Task: estimate the r²SCAN ΔSCF on r²SCAN+rVV10 geometries result for a C atom (in CO; bonded to O, and to 3 Rh of the surface) of reacted COS (split into CO (on Rh) and S (on Rh)) on pristine rhodium (111) substrate (at a coverage of 1.01/nm²) (remark: not checked against measurements; other products may be lower).
Answer: ΔBE(C 1s) vs. C bonded to O and S in COS(g), bare-surface work function added -5.04 eV, initial-state part of the C 1s shift (relative to C bonded to O and S in gaseous COS, after adding the adsorbate-free surface's work function) -1.00 eV and final-state (screening) part of the C 1s shift (relative to C bonded to O and S in gaseous COS, after adding the adsorbate-free surface's work function) -4.04 eV

Q: What does HSE06 ΔSCF give for a C atom (bonded to 1 O at 1.40 Å and 3 C at 1.63 to 1.67 Å; bonded to the added O; 0.9 Å into the 4H-SiC from the interface at the Si face (0001) of 4H-SiC) at a C dangling bond (backed by three C, a C on a Si site of the top layer) with added OH (charge 0; 0.2 Å into the amorphous SiO2 from the interface at the Si face (0001) of 4H-SiC) in a stack of model 4 of a 4H-SiC slab with SiO$_{2}$-covered polar surfaces (remark: atoms' shifts narrowly missed their lab check; one small model of the interface)?
A: The ΔE$_{B}$(C 1s) relative to the same atom in the defect-free system is 1.50 eV.

Task: estimate the PBEsol ΔSCF on r²SCAN+rVV10 geometries result for a C atom (in C2H6ClSi; bonded to 3 H and Si; one of 2 alike) of the adsorbed product of the step O-H* + SiMe3Cl → O-SiMe2Cl* + CH4 on OH-terminated amorphous SiO$_{2}$ (4.1 OH nm⁻²) (at a coverage of 0.69/nm²) (remark: not checked against measurements; one small patch, and a learned potential made the glass; the surface is metastable, as it has a lower form; the product may have lower forms).
Answer: ΔBE(C 1s) vs. C bonded to 3 H and 1 Si in Me3SiCl(g) -0.02 eV

Task: estimate the RPBE ΔSCF on r²SCAN+rVV10 geometries result for a C atom (bonded to 3 H, and to Ru of the surface) of intact adsorbed AlMe3 on Ru(0001), with a quarter layer of O in hcp hollows (2×2) (coverage 0.99 per nm²) (remark: not checked against measurements; partly dissociated, with a bond stretched by over 18%; at best metastable, as a reacted form is lower).
Answer: C 1s core-level shift (CLS) referenced to C coordinated by 3 H and Al in the free AlMe3 molecule, aligned to the vacuum level by adding the adsorbate-free surface's work function -0.64 eV

Q: What does r²SCAN ΔSCF on r²SCAN+rVV10 geometries give for a C atom (bonded to H and 2 C, and to Si of the surface; C-C 1.47 to 1.57 Å, C-surface Si 1.95 Å) of intact adsorbed aniline on bare β-Si$_{3}$N$_{4}$ (0001) surface (at a coverage of 0.67/nm²) (remark: not checked against measurements; the surface is metastable, as it has a lower form)?
A: The core-level C 1s binding-energy shift (relative to C bonded to H and 2 C in gaseous aniline, 1.39 and 1.39 Å from its heavy neighbours) is 0.22 eV, the initial-state part of the C 1s shift (relative to C bonded to H and 2 C in gaseous aniline, 1.39 and 1.39 Å from its heavy neighbours) is 1.60 eV and the final-state (screening) part of the C 1s shift (relative to C bonded to H and 2 C in gaseous aniline, 1.39 and 1.39 Å from its heavy neighbours) is -1.38 eV.

Q: What does HSE06 ΔSCF on r²SCAN+rVV10 geometries give for a C atom (bonded to 2 H, O and C) of intact adsorbed EtOH on adsorbate-free Si(100) with buckled Si-Si dimers in a p(2×2) arrangement (at a coverage of 0.85/nm²) (remark: not checked against measurements; less sure, as electrons probably drifted into a level that the hole pulls down)?
A: The core-level C 1s binding-energy shift (relative to C bonded to 2 H, O and C in gaseous EtOH) is 0.02 eV.

Task: estimate the PBEsol ΔSCF on r²SCAN+rVV10 geometries result for a C atom (in C2H6N; bonded to 3 H and N; one of 2 alike) of the adsorbed product of the step HfCp(NMe2)3 → Hf(C5H5)(NMe2)2* + NMe2* on pristine TiN (100) facet (at a coverage of 0.86/nm²) (remark: not checked against measurements; the program warned about the relaxation's electronic state; the product may have lower forms; the hole is probably overscreened in this small cell).
Answer: work-function-corrected C 1s BE shift (adsorbate-free surface Φ added) relative to C coordinated to 3 H and one N in tris(dimethylamino)cyclopentadienylhafnium vapor -1.78 eV

Q: What does RPBE ΔSCF on r²SCAN+rVV10 geometries give for a C atom (in CH3; bonded to 3 H, and to 3 Mo of the surface) of reacted HfCp2Me2 (split into C11H13Hf (on O) and CH3 (on Mo)) on Mo(110), with half a layer of O in threefold hollows (2×1) (coverage 0.89 per nm²) (remark: not checked against measurements; other products may be lower)?
A: The core-level C 1s binding-energy shift (relative to C bonded to 3 H and Hf in gaseous HfCp2Me2, after adding the adsorbate-free surface's work function) is 0.45 eV.

Task: estimate the PBEsol ΔSCF on r²SCAN+rVV10 geometries result for a C atom (in C2H5Zn; bonded to 3 H and C) of reacted ZnEt2 (split into C2H5Zn (on O) and C2H5 (on Al)) on OH-terminated amorphous Al$_{2}$O$_{3}$ (7.2 OH nm⁻²) (at a coverage of 0.45/nm²) (remark: not checked against measurements; one small patch, and a learned potential made the glass; the surface is metastable, as it has a lower form; other products may be lower).
Answer: core-level C 1s binding-energy shift (relative to C bonded to 3 H and C in gaseous ZnEt2) -0.87 eV

Q: What does r²SCAN ΔSCF on r²SCAN+rVV10 geometries give for a C atom (bonded to 2 C and O, and to Ni of the surface) of intact adsorbed acetylacetone (enol) on clean NiSi(010) slab (Miller indices referred to the Pnma cell with b shortest) (at a coverage of 0.89/nm²) (remark: not checked against measurements; the thin slab distorts; the surface is metastable, as it has a lower form)?
A: The core-level C 1s binding-energy shift (relative to C bonded to O and 2 C in gaseous Hacac, 1.31, 1.38 and 1.49 Å from its heavy neighbours, after adding the adsorbate-free surface's work function) is -1.93 eV, the initial-state part of the C 1s shift (relative to C bonded to O and 2 C in gaseous Hacac, 1.31, 1.38 and 1.49 Å from its heavy neighbours, after adding the adsorbate-free surface's work function) is 1.17 eV and the final-state (screening) part of the C 1s shift (relative to C bonded to O and 2 C in gaseous Hacac, 1.31, 1.38 and 1.49 Å from its heavy neighbours, after adding the adsorbate-free surface's work function) is -3.10 eV.

Task: estimate the PBEsol ΔSCF on r²SCAN geometries result for the vacancy-boron pair (Va$_{C}$–B$_{C}$) in 4H-SiC in #186 (4H polytype, charge +1, on the C site with 4 Si at 1.89 Å, atom: C with 4 Si at 1.84 to 1.93 Å, 3.1 Å from the defect) (remark: such values missed their lab check).
Answer: C 1s BE shift referenced to the same crystallographic site in the pristine host 0.61 eV and C 1s core-level binding energy shift relative to the average over C sites in the perfect crystal 0.59 eV

Task: estimate the PBEsol ΔSCF on r²SCAN+rVV10 geometries result for a C atom (bonded to 3 H and Hf) of intact adsorbed Hf(MeCp)2Me(OMe) on hydroxylated (-111) face of monoclinic-phase HfO$_{2}$ bearing 2.3 terminal and 2.3 bridging OH groups per square nanometer (at a coverage of 0.76/nm²) (remark: not checked against measurements).
Answer: core-level C 1s binding-energy shift (relative to C bonded to 3 H and Hf in gaseous Hf(MeCp)2Me(OMe)) -0.57 eV